Zr₂WVC₄ (space group R3m, #160) was studied in HSE06 hybrid DFT, where its calculated band gap equals 0.0 eV.
EuI₂ (space group Pnma, #62) was studied in HSE06 hybrid DFT, where its calculated band gap equals 3.1 eV.
Within vdW-DF-cx, the (010) surface of Cu2SiS2Se (space group Imm2) (16.5 Å film) is found to have a calculated band gap of 0.5 eV.
the (100) Cs₂PdS₂ surface (space group Cmc2₁, #36) (slab thickness = 7.4 Å) was studied in HSE06 hybrid DFT, where its calculated band gap equals 1.6 eV.